Simulation summary

## Co2GeO4 (R-3m)
r²SCAN+U results
cell volume per atom: 10.3 Å3/atom

## AgSe2O5 (C2/c)
r²SCAN+rVV10 results
average second-order on-site IFC of Ag atoms: 193 N/m
average second-order on-site IFC of Se atoms: 490 N/m
average second-order on-site IFC of O atoms: 216 N/m